With r2SCAN, we obtain for Al on Hf's site next to interstitial Li in monoclinic HfO2 (P21/c) (in its lowest form at each charge) (remark: not checked against measurements) a lowest principal value of the force dipole tensor at defect charge q = 0 (positive when it dilates the crystal) of -13.4 eV, an intermediate eigenvalue of the elastic dipole tensor in charge state 0 (positive for lattice expansion) of -1.2 eV and an elastic dipole tensor, max. principal value (q = 0, > 0 for expansion) of 0.6 eV.
Calculations on the indium–gallium complex (InSi–GaSi) in Si (energetically preferred configuration in each charge state) with HSE06 yield an algebraically smallest eigenvalue of Pij, the elastic dipole tensor, in the -1 charge state with EF at the valence-band edge (positive if the crystal expands) of 4.0 eV, a middle of the three eigenvalues of the elastic dipole P, charge state q = -1, Fermi level pinned at the VBM, P > 0 for expansion of 11.8 eV and a largest eigenvalue of the defect force-dipole tensor at charge -1, with the Fermi level at the valence band edge (positive when the defect expands the lattice) of 11.8 eV.
Calculations on interstitial Pt in wurtzite GaN (P63mc) (in its lowest form at each charge) with HSE06 (remark: not checked against measurements) yield an algebraically smallest eigenvalue of Pij, the elastic dipole tensor, in the +1 charge state with EF at the valence-band edge (positive if the crystal expands) of 25.4 eV, a middle of the three eigenvalues of the elastic dipole P, charge state q = +1, Fermi level pinned at the VBM, P > 0 for expansion of 27.2 eV and a largest eigenvalue of the defect force-dipole tensor at charge +1, with the Fermi level at the valence band edge (positive when the defect expands the lattice) of 33.4 eV.
With HSE06, we obtain for silicon-site tin (SnSi) in quartz (SiO₂) (#154) (energetically preferred configuration in each charge state) (remark: not checked against measurements) a lowest principal value of the force dipole tensor at defect charge q = 0 (positive when it dilates the crystal) of -0.5 eV, an intermediate eigenvalue of the elastic dipole tensor in charge state 0 (positive for lattice expansion) of 2.6 eV and an elastic dipole tensor, max. principal value (q = 0, > 0 for expansion) of 5.9 eV.
Calculations on Ge on Al's site next to O on N's site in wurtzite AlN (P63mc) (in its lowest form at each charge) with HSE06 (remark: not checked against measurements) yield an algebraically smallest eigenvalue of Pij, the elastic dipole tensor, in the -2 charge state with EF at the valence-band edge (positive if the crystal expands) of 9.4 eV, a middle of the three eigenvalues of the elastic dipole P, charge state q = -2, Fermi level pinned at the VBM, P > 0 for expansion of 18.8 eV and a largest eigenvalue of the defect force-dipole tensor at charge -2, with the Fermi level at the valence band edge (positive when the defect expands the lattice) of 26.2 eV.
Calculations on silicon-site magnesium (MgSi) in zinc blende SiC (energetically preferred configuration in each charge state) with HSE06 (remark: not checked against measurements) yield an algebraically smallest eigenvalue of Pij, the elastic dipole tensor, in the -1 charge state with EF at the valence-band edge (positive if the crystal expands) of 7.1 eV, a middle of the three eigenvalues of the elastic dipole P, charge state q = -1, Fermi level pinned at the VBM, P > 0 for expansion of 13.4 eV and a largest eigenvalue of the defect force-dipole tensor at charge -1, with the Fermi level at the valence band edge (positive when the defect expands the lattice) of 13.4 eV.
Calculations on zirconium-site palladium (PdZr) in monoclinic ZrO₂ (energetically preferred configuration in each charge state) with DD-r2SCAN (remark: the supercell may bias an open shell's anisotropy; not checked against measurements) yield an algebraically smallest eigenvalue of Pij, the elastic dipole tensor, in the -1 charge state with EF at the valence-band edge (positive if the crystal expands) of -2.6 eV, a middle of the three eigenvalues of the elastic dipole P, charge state q = -1, Fermi level pinned at the VBM, P > 0 for expansion of 3.7 eV and a largest eigenvalue of the defect force-dipole tensor at charge -1, with the Fermi level at the valence band edge (positive when the defect expands the lattice) of 7.2 eV.
With r2SCAN, we obtain for the vacancy–chlorine complex (VO–ClO) in α-Al₂O₃ (#167) (most stable configuration on the diffusion path) (remark: a rival form or path lies close; a doubtful electronic state; not checked against measurements) an algebraically smallest eigenvalue of Pij, the elastic dipole tensor, in the +1 charge state with EF at the valence-band edge (positive if the crystal expands) of 8.5 eV, a middle of the three eigenvalues of the elastic dipole P, charge state q = +1, Fermi level pinned at the VBM, P > 0 for expansion of 12.1 eV and a largest eigenvalue of the defect force-dipole tensor at charge +1, with the Fermi level at the valence band edge (positive when the defect expands the lattice) of 26.2 eV.
With PBEsol, we obtain for the vacancy–scandium complex (VGa–ScGa) in monoclinic Ga₂O₃ (most stable configuration on the diffusion path) (remark: depends on the cell's size; a rival form or path lies close; not checked against measurements) an algebraically smallest eigenvalue of Pij, the elastic dipole tensor, in the -3 charge state with EF at the valence-band edge (positive if the crystal expands) of 2.1 eV, a middle of the three eigenvalues of the elastic dipole P, charge state q = -3, Fermi level pinned at the VBM, P > 0 for expansion of 8.7 eV and a largest eigenvalue of the defect force-dipole tensor at charge -3, with the Fermi level at the valence band edge (positive when the defect expands the lattice) of 15.1 eV.
With HSE06, we obtain for interstitial Ag in InGaZnO4 (P2/m) (with its cations ordered, in the lowest form on its migration path) (remark: a rival form or path lies close; not checked against measurements) an algebraically smallest eigenvalue of Pij, the elastic dipole tensor, in the +1 charge state with EF at the valence-band edge (positive if the crystal expands) of 17.3 eV, a middle of the three eigenvalues of the elastic dipole P, charge state q = +1, Fermi level pinned at the VBM, P > 0 for expansion of 19.2 eV and a largest eigenvalue of the defect force-dipole tensor at charge +1, with the Fermi level at the valence band edge (positive when the defect expands the lattice) of 30.8 eV.
With DD-r2SCAN, we obtain for interstitial O in hexagonal La2O3 (P-3m1) (in its lowest form at each charge) (remark: not checked against measurements) an algebraically smallest eigenvalue of Pij, the elastic dipole tensor, in the -2 charge state with EF at the valence-band edge (positive if the crystal expands) of 4.3 eV, a middle of the three eigenvalues of the elastic dipole P, charge state q = -2, Fermi level pinned at the VBM, P > 0 for expansion of 11.8 eV and a largest eigenvalue of the defect force-dipole tensor at charge -2, with the Fermi level at the valence band edge (positive when the defect expands the lattice) of 11.8 eV.